DFT results

Q: What does DFT-PBEsol give for rhombohedral NbTi₃HfN₅ in R3m, #160?
A: The E_form is -1.80 eV/atom.